tetragonal Th2Ni2InBi (I-42d, #122), temperature: 900, bands: hse06, carriers: electrons, doping: 19
functional: perturbation theory (r²SCAN)
electronic contribution to the dielectric constant as entered in AMSET: 28.4

Se2S (P2/c)
functional: r2SCAN meta-GGA
enthalpy of formation: 0.05 eV/atom

CdZnI4 (I41cd), temperature: 300
functional: r2SCAN meta-GGA
lattice thermal conductivity κ_L in the c direction at 300 K from the phonon BTE with the r2SCAN functional: 0.23 W/(m·K)

orthorhombic Sb2TeS2 (Pnma, #62)
functional: r²SCAN+rVV10
G-modulus: 11 GPa
elastic modulus (E): 28 GPa

hexagonal ZnIn2S4 (P-3m1, #164)
functional: HSE06 hybrid DFT
assured hole density-of-states effective mass (HSE06): 1.56 m0
HSE06 Fermi surface complexity factor for electrons: 0.9
smallest principal electron effective mass (HSE06): 0.23 m0
largest principal electron effective mass (HSE06): 0.67 m0
smallest HSE06-calculated vertical energy difference between the electron band and the next band near the CB edge: 0.58 eV
assured n-type complexity factor calculated with the HSE06 hybrid functional: 0.9

tetragonal Al12W5N13 (I-4m2, #119)
functional: r2SCAN meta-GGA
G-modulus: 129 GPa
elastic modulus (E): 326 GPa

cubic CaNi8F24 (Pm-3, #200), wavelength: 555, thickness: 200
functional: r2SCAN meta-GGA
lowest of the three principal plasma energies: 2.28 eV
ω_p,mid/ω_p,max (principal values): 1
photon-energy span of the optically clear window above the lowest-lying plasmon mode: 0.00 eV
reflectance at 555 nm: 4 %
Q_LSP (−ε′/ε″) at 555 nm: 0.00
CIE L*: 35

Zr2CCl2 (P-3m1)
functional: r²SCAN, from the optical spectrum
intraband plasma frequency: 2.68 eV

PdS2 (C2/c), temperature: 600, carriers: electrons, doping: 19
functional: strained cells' stresses (r²SCAN+rVV10)
P-wave modulus M as provided to AMSET: 120 GPa

orthorhombic YGeSi (Cmcm, #63)
functional: Meep, on r²SCAN
WGP extinction ratio at 365 nm: 27.7 dB
WGP transmittance at 365 nm: 65 %

orthorhombic RbBePO4 (Pna21, #33)
functional: r²SCAN, of the electrons alone, at long wavelengths
birefringence δ: 0.006
refractive index: 1.565

tetragonal Cd2AuGaTe4 (I-42m, #121), temperature: 300, bands: hse06, carriers: electrons, doping: 19
functional: r²SCAN's bands fitted to HSE06's (with spin-orbit coupling)
E_g used (HSE06+SOC): 0.69 eV

tetragonal BeGeN2 (P-4m2, #115), temperature: 300, mass of: Be, mass: 72.6
functional: Boltzmann equation in r²SCAN+rVV10, with Be's mass set to 72.6
relative coherence contribution to the lattice thermal conductivity at 300 K (BTE, r2SCAN, one element's mass changed): 0.00 %
four-phonon contribution to the total scattering rate of heat-carrying phonons at 300 K with one element's mass modified (BTE, r2SCAN): 2.0 %
Λ_50 at 300 K (phonon BTE, r2SCAN, mass of one element changed): 155.9 nm
κ_L along a at 300 K (BTE, r2SCAN, one element's mass modified): 81.97 W/(m·K)
b-direction κ_ph at 300 K from the Peierls–Boltzmann equation at the r²SCAN level, with one element assigned a different atomic mass: 81.97 W/(m·K)
κ_L along c at 300 K (r2SCAN BTE, mass of one atomic species changed): 59.61 W/(m·K)

V5WSi2 (P-4)
functional: r2SCAN meta-GGA
average volume per atom: 13.6 Å³/atom

trigonal In8SbP7 (P3m1, #156), bands: hse06, direction: fastest, kelvin: 300, field: 100, length: 50
functional: ensemble Monte Carlo (on r²SCAN's valleys corrected by HSE06)
maximum electron drift velocity: 2.33 10⁷ cm/s
field E at which electron v_d reaches 90% of v_max: 7.8 kV/cm
electric field at peak electron drift velocity: 11 kV/cm
electron velocity roll-off from the peak field E_p to 2E_p: 26 %
electron drift velocity under an applied field of 100 kV/cm: 0.82 10⁷ cm/s
ensemble-averaged electron energy at a field strength of 100 kV/cm: 0.891 eV

orthorhombic B3ON2F (Pmmn, #59)
functional: r²SCAN+rVV10
decomposition energy ΔE_d (compound minus competing phases): 41 meV/atom

hexagonal CoTi3I2 (P63mc, #186)
functional: r2SCAN meta-GGA
remark: only rough, in a semimetal
ω_p,mid/ω_p,max (principal values): 1

orthorhombic Fe3As (Cmcm, #63), double counting: fixed, bands: r2scan, kelvin: 600
functional: r²SCAN+DMFT at 600 K with no U on the anions and a fixed double counting, paramagnetic, with an assumed rate for phonons
DMFT resistivity in the paramagnetic state at 600 K: 150 μΩ cm
paramagnetic-state thermoelectric power at 600 K from dynamical mean-field theory: -7 uV/K

InI (Cmcm)
functional: r²SCAN+rVV10
calculated energy band gap: 1.23 eV

tetragonal IrO2 (P42/mnm, #136)
functional: r2SCAN meta-GGA
mass density: 11.70 g/cm3
decomposition energy ΔE_d (compound minus competing phases): -246 meV/atom
cohesion energy: 5.22 eV/atom
N(E_F): 0.47 per eV per atom
experiment: density = 11.66 g/cm³ (tetragonal), cohesive energy = 4.6736 eV per atom (tetragonal, 0 K)

Ra6Zr2Ti3SnO18 (P-3m1)
functional: HSE06 hybrid DFT
enthalpy of formation: -3.01 eV/atom

tetragonal Ba2SrOs3Ir3B6 (I-4m2, #119)
functional: r2SCAN meta-GGA
enthalpy of formation: -0.45 eV/atom

triclinic ThWO5 (P-1, #2)
functional: r²SCANh
enthalpy of formation: -3.08 eV/atom

Mn5Si3-type Y5Si3
functional: r2SCAN meta-GGA
ρ_ph(300 K) along the best-conducting direction (r2SCAN, SOC-corrected where applicable): 128.56 μΩ cm

orthorhombic Ni2InGa (Pmm2, #25), pair: Ga In
functional: a learned potential
ML-potential energy change for the most favourable interchange of two atoms (ML-relaxed cells, not DFT-relaxed): -0.22 eV
E(lowest other ordering) − E(crystal) from an ML potential (ML-relaxed cells without DFT relaxation, smallest cells only unless clearly negative in another): -43 meV/atom

triclinic Mg5ZnSn6Sb12 (P1, #1), (3-11) surface plane
functional: r2SCAN meta-GGA
E_surf: 0.50 J/m2

tetragonal Li6CrF8 (I4/mmm, #139)
functional: r²SCAN+U
enthalpy of formation: -3.00 eV/atom

trigonal TiNb5 (P-3m1, #164)
functional: r²SCAN+rVV10
enthalpy of formation: 0.02 eV/atom

rhombohedral Si3B3O9N (R32, #155)
functional: an optimally tuned hybrid
calculated energy band gap: 9.62 eV

cubic Ac3Au3Sb4 (I-43d, #220)
functional: HSE06 hybrid DFT
calculated minimum direct band gap: 1.01 eV
calculated energy gap including spin-orbit interaction: 0.76 eV

rhombohedral Sc2CO (R-3m, #166)
functional: r2SCAN meta-GGA
mass density: 4.09 g/cm3
decomposition energy ΔE_d (compound minus competing phases): 20 meV/atom
cohesion energy: 6.75 eV/atom
N(E_F): 0.02 per eV per atom

CsCuO (Cmce)
functional: r²SCAN+U
G-modulus: 6 GPa
elastic modulus (E): 17 GPa